Simulation summary

Within DFT (r2SCAN), an In atom (with a share of the trapped electrons; neighbours O at 2.07, 2.10, 2.26 and 2.29 Å; nearest metal In at 2.83 Å; 1.98 Å from the defect) at an O vacancy holding one H (charge -1; as H on metal; the missing O was bonded to 2 In and 2 Zn; nearest metals In at 1.7 Å, In at 2.0 Å, Zn at 2.3 Å, Zn at 2.9 Å and Ga at 3.6 Å) in amorphous mixed oxide of indium, gallium and zinc in the atomic proportions 5:1:3 (remark: a learned potential made the glass; it may ionize in a larger cell; metals trap two of the electrons, and in HSE06 such forms are almost never as stable as charge +1) is found to have a gain of s electrons in the atom's sphere (relative to the same atom without the defect) of 0.11.